DFT results

## ReTeSe [F-43m, #216], carriers: holes, per-atom: 0.1
r²SCAN results
superconducting critical temperature T_c at a hole concentration of 0.1 per atom in r2SCAN: 0.3 K
r2SCAN superconducting transition temperature from anisotropic theory with 0.1 holes per atom: 0.3 K
λ (r2SCAN, 0.1 holes/atom): 0.37
r2SCAN logarithmically averaged phonon energy ħω_log at a doping of 0.1 holes per atom: 10.9 meV